- rhombohedral barium magnesium carbonate (R$\bar{3}$), $\mathrm{Va_{O}}$: r2SCAN with HSE06 band edges unpaired electrons (charge +2) 0.00, unpaired electrons (charge +1) 1, unpaired electrons (charge 0) 0.00, unpaired electrons (charge -1) 1
- PbCl2-type calcium fluoride, $\mathrm{F_{i}}$: r2SCAN with HSE06 band edges unpaired electrons (charge +1) 0.00, unpaired electrons (charge 0) 1, unpaired electrons (charge -1) 0.00
- rhombohedral Y$_3$InO$_6$ (R$\bar{3}$), $\mathrm{Va_{O}}$, Wyckoff site 18f, x = 0.03, y = 0.21, z = 0.4: r2SCAN with HSE06 band edges (remark: further charges may be stable) unpaired electrons (charge +2) 0.00, unpaired electrons (charge +1) 1, unpaired electrons (charge 0) 0.00
- monoclinic Zn$_3$Mo$_2$O$_9$ (P2$_1$/m), $\mathrm{Cr_{Zn}}$, on the 2a site, fractional coordinates 0, 0, 0: r2SCAN with HSE06 band edges (remark: further charges may be stable) unpaired electrons (charge +2) 2, unpaired electrons (charge +1) 3, unpaired electrons (charge 0) 4
- orthorhombic pentalithium aluminate (Pbca), $\mathrm{Va_{Li}}$, 8c position, (x, y, z) = (0.14, 0.1, 0.39): r2SCAN with HSE06 band edges (remark: further charges may be stable) unpaired electrons (charge 0) 1, unpaired electrons (charge -1) 0.00
- triclinic ZnIn$_2$Te$_3$Se (P1), $\mathrm{Fe_{Zn}}$: r2SCAN+rVV10 with HSE06 band edges (remark: further charges may be stable) unpaired electrons (charge +1) 5, unpaired electrons (charge 0) 4, unpaired electrons (charge -1) 3
- tetragonal MgAl$_2$SiN$_4$ (I$\bar{4}$2m), $\mathrm{Sc_{Mg}}$: r2SCAN with HSE06 band edges (remark: further charges may be stable) unpaired electrons (charge +1) 0.00, unpaired electrons (charge 0) 1
- monoclinic Ag$_3$BiCd$_2$O$_6$ (C2/m), $\mathrm{Cd_{Bi}}$: r2SCAN with HSE06 band edges (remark: further charges may be stable) unpaired electrons (charge 0) 1
- triclinic ZnIn$_2$TeSe$_3$ (P1), $\mathrm{N_{Se}}$, on the 1a site, fractional coordinates 0.39, 0.92, 0.26: r2SCAN+rVV10 with HSE06 band edges (remark: further charges may be stable) unpaired electrons (charge 0) 1, unpaired electrons (charge -1) 0.00
- Ba2GaNbO6 (Fm-3m), Mg on Ga's site: r2SCAN with HSE06 band edges unpaired electrons (charge +1) 0.00, unpaired electrons (charge 0) 1, unpaired electrons (charge -1) 0.00
- triclinic Bi$_{25}$GaO$_{39}$ (P1), $\mathrm{Mg_{Ga}}$: r2SCAN with HSE06 band edges (remark: further charges may be stable) unpaired electrons (charge +2) 1, unpaired electrons (charge -1) 0.00
- monoclinic Pb$_3$GeO$_5$ (P2$_1$), $\mathrm{Va_{Pb}}$, on the 2a site, fractional coordinates 0.01, 0, 0.02: r2SCAN with HSE06 band edges (remark: further charges may be stable) unpaired electrons (charge +2) 0.00, unpaired electrons (charge -1) 1, unpaired electrons (charge -2) 0.00
- delafossite copper aluminum oxide (R$\bar{3}$m), $\mathrm{N_{O}}$: r2SCAN with HSE06 band edges (remark: further charges may be stable) unpaired electrons (charge 0) 1, unpaired electrons (charge -1) 0.00
- triclinic Ca$_2$TiSnSi$_2$O$_{10}$ (P$\bar{1}$), $\mathrm{Li_{Ca}}$: r2SCAN with HSE06 band edges unpaired electrons (charge +1) 0.00, unpaired electrons (charge 0) 1, unpaired electrons (charge -1) 0.00
- SrSiN2 (P21/c), interstitial Sr: r2SCAN with HSE06 band edges (remark: further charges may be stable) unpaired electrons (charge +2) 0.00, unpaired electrons (charge +1) 1, unpaired electrons (charge 0) 0.00
- cubic NaPrTe$_2$ (Fd$\bar{3}$m), $\mathrm{Va_{Te}}$: r2SCAN+rVV10 with HSE06 band edges (remark: further charges may be stable) unpaired electrons (charge +2) 0.00, unpaired electrons (charge +1) 1
- tetragonal Rb$_3$PdH$_5$ (P4/mbm), $\mathrm{Pd_{i}}$: r2SCAN with HSE06 band edges (remark: further charges may be stable) unpaired electrons (charge +2) 0.00, unpaired electrons (charge +1) 1, unpaired electrons (charge 0) 0.00
- rhombohedral Li$_8$TaNb$_7$O$_{24}$ (R3), $\mathrm{Li_{Ta}}$: r2SCAN with HSE06 band edges unpaired electrons (charge -2) 0.00, unpaired electrons (charge -4) 0.00
- antiperovskite Sr3SnO (Pm-3m), interstitial Sn: r2SCAN+rVV10 with HSE06 band edges (remark: further charges may be stable) unpaired electrons (charge -1) 1, unpaired electrons (charge -2) 0.00
- LuBi(BO3)2 (R-3), N on O's site: r2SCAN with HSE06 band edges (remark: further charges may be stable) unpaired electrons (charge +1) 0.00, unpaired electrons (charge 0) 1, unpaired electrons (charge -1) 0.00
- cristobalite-type boron arsenate, $\mathrm{As_{B}}$: r2SCAN with HSE06 band edges (remark: further charges may be stable) unpaired electrons (charge +2) 0.00, unpaired electrons (charge +1) 1, unpaired electrons (charge 0) 0.00
- wolframite indium niobate, $\mathrm{W_{Nb}}$: r2SCAN with HSE06 band edges (remark: Its formation energy is below zero at every Fermi level, so either the crystal takes up this defect in bulk, or a competing phase that would limit it isn't listed) unpaired electrons (charge +1) 0.00, unpaired electrons (charge 0) 1, unpaired electrons (charge -1) 2, unpaired electrons (charge -2) 1
- orthorhombic BaSr$_2$O$_3$ (Immm), $\mathrm{Va_{Ba}}$: r2SCAN with HSE06 band edges unpaired electrons (charge -1) 1, unpaired electrons (charge -2) 0.00
- orthorhombic Ba$_3$Ti$_2$O$_7$ (Fmm2), $\mathrm{Al_{Ti}}$: r2SCAN with HSE06 band edges unpaired electrons (charge +2) 1, unpaired electrons (charge +1) 0.00, unpaired electrons (charge 0) 1, unpaired electrons (charge -1) 0.00
- Sr3B2S6 (C2/c), F on S's site, site 8f at 0.22 0.31 0.78: r2SCAN with HSE06 band edges unpaired electrons (charge +1) 0.00, unpaired electrons (charge 0) 1, unpaired electrons (charge -1) 0.00
- rhombohedral NaBa$_3$TaO$_6$ (R$\bar{3}$c), $\mathrm{Na_{Ta}}$: r2SCAN with HSE06 band edges (remark: further charges may be stable) unpaired electrons (charge 0) 4, unpaired electrons (charge -1) 1, unpaired electrons (charge -2) 0.00, unpaired electrons (charge -3) 1, unpaired electrons (charge -4) 0.00
- X1 phase yttrium orthosilicate, $\mathrm{C_{O}}$, Wyck. 4e, frac. coords [0.29, 0.07, 0.34]: r2SCAN with HSE06 band edges unpaired electrons (charge +4) 0.00, unpaired electrons (charge +3) 1, unpaired electrons (charge +2) 0.00, unpaired electrons (charge +1) 1, unpaired electrons (charge 0) 0.00, unpaired electrons (charge -1) 1
- 2H delafossite silver cobalt oxide, $\mathrm{Va_{Ag}}$: r2SCAN with HSE06 band edges unpaired electrons (charge 0) 1, unpaired electrons (charge -1) 0.00
- tetragonal Rb$_2$NaHoF$_6$ (I4/m), $\mathrm{O_{F}}$, Wyck. 4e, frac. coords [0, 0, 0.26]: r2SCAN with HSE06 band edges unpaired electrons (charge +2) 1, unpaired electrons (charge 0) 1, unpaired electrons (charge -1) 0.00
- tetragonal MgInAlTe$_4$ (I$\bar{4}$), $\mathrm{In_{Mg}}$: r2SCAN+rVV10 with HSE06 band edges unpaired electrons (charge +1) 0.00, unpaired electrons (charge 0) 1, unpaired electrons (charge -1) 0.00
- SiS2 (P21/c), S vacancy, site 4e at 0.25 0.14 0.49: r2SCAN+rVV10 with HSE06 band edges unpaired electrons (charge +2) 0.00, unpaired electrons (charge 0) 0.00, unpaired electrons (charge -1) 1
- tetragonal YBi(PO$_4$)$_2$ (I$\bar{4}$m2), $\mathrm{O_{i}}$: r2SCAN with HSE06 band edges unpaired electrons (charge +1) 1, unpaired electrons (charge 0) 0.00, unpaired electrons (charge -2) 0.00